| crystal | space group | case | method | volume change [%] |
|---|---|---|---|---|
| ordered Sc0.5Ga0.5N | R-3m | pressure: 8 GPa | GGA-PBEsol | -3.335 |
| BN | P-6m2 | pressure: 6 GPa | rev-vdW-DF2 | -10.37 |
| YGaN2 | P-4m2 | pressure: 2.5 GPa | r²SCAN | -1.717 |
| CaMg2Sb2 | P-3m1 | at 1 GPa | GGA-PBEsol | -2.227 |
| AlB2-type ZrB2 | P6/mmm | pressure: 5 GPa | GGA-PBEsol | -1.907 |
| wurtzite ZnTe | - | pressure: 1.5 GPa | GGA-PBEsol | -2.762 |
| rhombohedral LaAlO3 | R-3c | pressure: 3 GPa | r²SCAN | -1.430 |
| tetragonal YC2 | - | pressure: 6 GPa | r²SCAN | -4.633 |
| wurtzite BP | P6_3mc | pressure: 8 GPa | GGA-PBEsol | -4.246 |
| ZnSiN2 | P3m1 | pressure: 3 GPa | GGA-PBEsol | -1.561 |
| greenockite (CdS) | - | pressure: 4.5 GPa | GGA-PBEsol | -6.129 |
| RbN3 | P4/mmm | pressure: 12 GPa | r²SCAN | -24.83 |